r2SCAN gives an O atom (bonded to 2 Ga and 1 Zn; 3.72 Å from the defect) at an O vacancy with two H 2.2 and 4.7 Å away (charge +2; as one H on metal and a hydroxyl; the missing O was bonded to 2 In, 1 Ga and 1 Zn; the metals nearest to the vacant site are Zn at 2.0 Å, Ga at 2.1 Å, In at 2.5 Å, In at 2.9 Å and Ga at 3.2 Å) in amorphous In-Ga-Zn oxide (In:Ga:Zn = 1:2:1) (remark: such values missed their lab check; a learned potential made the glass) a ¹⁷O NMR quadrupolar coupling parameter C_Q of 5.49 MHz and an asymmetry parameter of the nuclear quadrupole interaction of 0.52.

PBEsol on r2SCAN geometries predicts that osmium diffusion via vacancies in vanadium nitride [P-6m2, No. 187] (substituting for N, as a complex with a vacant N site) (remark: not checked against measurements; activation energies built on it missed their lab check) has a migration energy in the (001) plane of 3.84 eV, an upper bound on the barrier to 3D long-range migration, E_m of 4.02 eV and a maximum saddle-point energy of the dopant-moving jumps, with the lowest dopant–vacancy pair as zero of 3.84 eV.

PBEsol on HSE06 geometries predicts that a complex of tin-site niobium and tin-site zinc (NbSn–ZnSn) in rutile tin dioxide [P4₂/mnm, No. 136] (charge +1, spin 1, about C1 symmetry, nucleus: Sn with 6 O at 2.01 to 2.17 Å, 2.17 Å from the atom with the most spin, mean of 2 alike) (remark: not a gapped ground state in this method; the isotropic part lacks core polarization) has a Fermi contact term of the ¹¹⁹Sn hyperfine interaction of 94.8 MHz and an anisotropic part (A∥ − a)/2 of the ¹¹⁹Sn hyperfine interaction of 2.17 MHz.

HSE06 ΔSCF on r2SCAN+rVV10 geometries gives an O atom (in CH4AlO; bonded to H and Al, and to Hf of the surface; accepting an H bond from O, donating an H bond to O) of the adsorbed product of the step O-AlMe2* + H2O → O-AlMe(OH)* + CH4 (earlier: AlMe3 monomer binds at O-H and loses Me as CH4) on amorphous HfO2 with 6.7 OH per nm² (coverage 0.84 per nm²) (remark: its lab check passed, but had no case like this; one small patch, and a learned potential made the glass; the product may have lower forms) an E_B(O 1s) (adsorbate-free surface E_vac = 0, calibrated to one experimental line) of 536.48 eV and an O 1s core-level shift with respect to the substrate line of 2.13 eV.

r2SCAN with semicore states gives an O atom (bonded to 3 Ga at 1.89 to 2.03 Å) in amorphous In-Ga-O with In:Ga = 1:5 (pristine structure from quench run 4) (remark: such values missed their lab check; a learned potential made the glass) a ¹⁷O NMR quadrupolar coupling parameter C_Q of 5.76 MHz.

PBE0-D3(BJ)/SMD//B3LYP-D4 with no outer waters predicts that ligand substitution in aqueous medium ([TaO(OH)₃(H₂O)₂] + C₉H₇NO ⇄ [Ta(C₉H₆NO)(OH)₄] + 2 H₂O) (ligand, in any protonation state: 8-hydroxyquinolinate) (remark: not checked against measurements, and ωB97M-V/SMD's mean absolute error on binding constants is 9.3 log units) has a common logarithm of the reaction equilibrium constant at 25 °C of 9.2.

HSE06 gives a complex of aluminum-site hafnium and aluminum-site scandium (HfAl–ScAl) in aluminum nitride (charge 0, spin 1/2, about C1 symmetry, nucleus: Al with 4 N at 1.88 to 1.89 Å, 5.4 Å from the atom with the most spin) (remark: the isotropic part lacks core polarization) a ²⁷Al isotropic hyperfine coupling constant of 19.3 MHz and a ²⁷Al anisotropic hyperfine constant b (A∥ = a + 2b) of 0.85 MHz.

harmonic transition-state theory on RPBE//rev-vdW-DF2 gives the elementary step NHNH* → 2NH* on the Pt(111) surface a decadic logarithm of the forward rate coefficient in s⁻¹ at 200 °C of -2.6, a decadic logarithm of the forward rate coefficient in s⁻¹ at 300 °C of 0.1, a decadic logarithm of the forward rate coefficient in s⁻¹ at 400 °C of 2.1, a log10(k_rev/s⁻¹) at 300 °C, per site at unit coverages of -9.2 and a log10 of the probability of reaction per surface impingement from the gas at 300 °C of -12.4.

LAK on r2SCAN geometries gives an In atom (bonded to 4 O and 1 H; to 5 O without the defect; 2.15 Å from the defect) at an O vacancy holding one H (charge +1; as H on metal; the missing O was bonded to 4 In and 1 Zn; nearest metals Zn at 2.1 Å, In at 2.3 Å, In at 2.3 Å, In at 2.5 Å and In at 2.7 Å) in amorphous In-Zn oxide (In:Zn = 2:1) (remark: such values missed their lab check, which had only other elements; a learned potential made the glass) a ¹¹⁵In NMR quadrupolar coupling parameter C_Q of -251 MHz.

rev-vdW-DF2 predicts that BH₂OC(CF₃)(CHC(CF₃)(O)) on the (100) surface of rhodium (remark: a lower, chelated state may have been missed; some starts fell apart, so it may be short-lived) has an adsorption zero-point energy difference, adsorbed minus free state of -0.18 eV, a net atoms-in-molecules (AIM) charge of the adsorbate of -0.79 e, a work function change upon adsorption at one adsorbate per 1.82 nm² of 0.24 eV and a highest harmonic wavenumber of the adsorbate of 2986 cm⁻¹.

r2SCAN predicts that a Zn atom (bonded to 4 O; 2.02 Å from the defect) at an O vacancy (charge +2; the missing O was bonded to 2 In and 2 Zn; nearest metals Zn at 1.8 Å, Zn at 2.0 Å, In at 2.4 Å, In at 2.4 Å and Ga at 3.1 Å) in amorphous oxide with a metal composition of In:Ga:Zn = 5:1:3 (remark: not checked against measurements; a learned potential made the glass; includes a lasting rearrangement of the glass; without the cell's charged background, about 0.2 eV higher per unit of positive charge; with the core hole its sign may differ) has an initial-state contribution to the Zn 1s binding energy shift from the average over Zn atoms in the defect-free film of 0.31 eV and an initial-state Zn 1s core-level shift (CLS) from the same atom's binding energy in the pristine structure of 0.10 eV.

rev-vdW-DF2 predicts that O diffusion into the Ru(10-11) surface (O coverage 15.1 nm⁻² (10 per cell), least strongly bound atom, lowest-energy subsurface site at depth ≤ 2.15 Å → lowest-energy site at depth 2.15–4.3 Å, others stay on the surface) (remark: not checked against measurements) has a zero-point-exclusive overall barrier height of 2.30 eV, a ΔE_ZPE (transition state minus initial state) of -0.03 eV and a pre-exponential factor at 300 °C of 9e+12 s⁻¹.